Computed values

Compound	Symmetry	Case	Method	Tensile surface stress averaged over directions [N/m]
L10 CuAu	P4/mmm	(001) surface, ending in half a plane of Au over Cu	r2SCAN	1.5
trigonal MnHfSb2	P-3m1, #164	(01-11) facet, terminated by half a layer of Mn over Sb	r2SCAN	-0.1
TlHgAsS3	Cmce	(111) surface, ending in S (out of TlS) over Hg, S, As (out of AsS), S (out of AsS), As (out of AsS), S, Hg, S (out of AsS), Tl, Tl (out of TlS) and S	r2SCAN+rVV10	0.1
monoclinic SnSiS3	P2_1/c, #14	(110) facet, terminated by S (out of 3 S) over S, S (out of SnS), Si, Si, S, Sn (out of SnS), 2 S (out of 3 S) and Sn	r2SCAN+rVV10	0.1
monoclinic C6H5Br3Se	C2/c, #15	(010) facet, terminated by 2 H over 2 H, 4 C, C2H2, C2H2 and 4 C	r2SCAN+rVV10	0.0
tetragonal CoCu2Ba2O2S2	I4/mmm, #139	(001) facet, terminated by half a layer of Cu over S	r2SCAN	-0.9
tetragonal Ir2CaSi2	I4/mmm, #139	(101) facet, terminated by half a layer of Ca over Ir	r2SCAN	0.9
hexagonal strontium digallide (SrGa2)	P6/mmm, #191	(10-10) facet, terminated by half a layer of Sr over Ga	r2SCAN	-0.2